Computed values

| Formula | Space group | System | Method | Remark | Result |
|---|---|---|---|---|---|
| MgScNO | P4/mmm, #123 | +2.4% uniaxial strain along [001] | DD-RSH-CAM | - | calculated smallest direct gap 2.316 eV |
| SrAl₂Se₄ | Cccm, #66 | - | DFT-LDA | doubtful: it includes the strain energy of another functional's geometry | formation energy per atom -1.33 eV/atom |
| YAlN₂ | P3m1, #156 | -0.5% biaxial strain in the (10-10) plane | PET-OMAD-S (machine-learned potential) | - | κ_l,avg (300 K) 18.56 W/m-K; lattice thermal conductivity perpendicular to the c axis at room temperature 19.94 W/m-K; c-axis component of the lattice thermal conductivity tensor at room temperature 15.81 W/m-K; direction-averaged lattice contribution to the thermal conductivity at room temperature with every element isotopically pure 18.57 W/m-K |
| Ba₂V₃O₉ | P2₁, #4 | +1% biaxial strain in the (001) plane, other dimensions held | BEEF-vdW | - | net magnetic moment μ 0.07 μB/atom |
| AgCu₂I₄ | P-42m, #111 | - | HSE06 hybrid DFT | - | bulk modulus K 20 GPa |
| YScIn₂N₄ | R3m, #160 | -3% uniaxial strain along [0001], other dimensions held | DFT (PBEsol) | - | energy relative to the unstrained structure 12.60 meV atom⁻¹; tension-positive uniaxial stress -10.66 GPa |
| BaSrPt₂Ge₆ | Amm2, #38 | -0.5% uniaxial strain along [001] | SOGGA | - | electronic density of states near the Fermi level (within about 0.2 eV) 0.317 states/eV per atom |
| Mg₂CuGaSe₄ | I-42m, #121 | +0.8% uniaxial strain along [110] | r2SCAN meta-GGA | - | mean transverse normal strain -0.242 % |
| CuNb₂Sb₃ | P-4m2, #115 | - | vdW-DF2 | - | lowest optical-branch frequency at the BZ center (negative for an imaginary mode) 77.31 cm^-1 |
| Mg₂Cd₂ZnTe₅ | Imm2, #44 | - | DFT (PBEsol) | - | lowest optical-branch frequency at the BZ center (negative for an imaginary mode) 28.04 cm^-1 |
| Bi2S2Se | R3m | - | rev-vdW-DF2 | - | bulk modulus K 35 GPa |
| AsInO₃ | Pna2₁, #33 | - | r2SCAN meta-GGA | - | mean atomic volume 12.9 Å^3/atom |